Computed values

When orthorhombic Na₃H₂F (Immm) (at a pressure of 1.5 GPa) is calculated with TASK, the calculated minimum direct band gap is 8.005 eV.
We ran HSE06 on Lu2S2Te (Immm) and found that its calculated minimum direct band gap is 2.875 eV.
We ran HSE06 on rhombohedral CdZnS₂ (R3m) (strained +1.5% in shear between [0001] and [11-20]) and found that its calculated minimum direct band gap is 2.379 eV, its energy difference ΔE with respect to the unstrained lattice is 0.324 meV atom⁻¹ and its shear stress σs is 0.306 GPa.
When orthorhombic K₂NaLiZn₂Te₄ (C222) is calculated with HSE06, the calculated minimum direct band gap is 2.196 eV.